DFT results

freestanding (111)-oriented ZrO₂ thin film 6 cation layers thick, cut from the ferroelectric orthorhombic Pca2_1 phase, polar axis c, with 1 × (OH⁻ added on the positive face and H⁺ added on the negative face), doped with 1 La for Zr and 1 interstitial H per 46 Å² cell, dopants in the middle layers by r²SCAN+rVV10 (remark: not checked against measurements) → mean effective coordination number of La 7.1, mean bond length of La 2.400 Å, mean Bader charge of La 2.16 e, shortest distance from La to H 3.87 Å, mean change in the bond vectors far from the dopants 0.02 Å
a free-standing (010) film of 6 cation layers cut from polar orthorhombic (Pca21) Hf0.5Zr0.5O2, polar axis c, Hf and Zr in alternate planes, 2×1 cell, bare, doped with 1 La for Hf and 1 interstitial H per 53 Å² cell, dopants in the second cation layer by r²SCAN+rVV10 (remark: not checked against measurements) → mean effective coordination number of La 6.6, mean bond length of La 2.428 Å, mean Bader charge of La 2.17 e, shortest distance from La to H 3.05 Å, mean change in the bond vectors far from the dopants 0.02 Å
vacuum-separated HfO₂ (1̄11) slab containing 6 cation layers and constructed from the monoclinic structure (space group P21/c), 2 H₂O per face per 44 Å² cell, with 2 La substituting Hf and 1 O vacancy in the same cell, dopants in cation layer 2 by r²SCAN+rVV10 (remark: not checked against measurements) → mean effective coordination number of La 6.95, mean bond length of La 2.394 Å, mean Bader charge of La 2.12 e, shortest distance from La to La 3.65 Å, shortest distance from La to O vacancy 3.45 Å, mean change in the bond vectors far from the dopants 0.04 Å